DFT results

A two-dimensional crystal of monoclinic Co2NbTe3 [P21/m] (2-layer stack) was studied in HSEsol (remark: doubtful: differences from other cells or methods may come from unequal k-meshes, smearings or other settings), where its spin polarization ratio near the Fermi energy equals 21.96 %.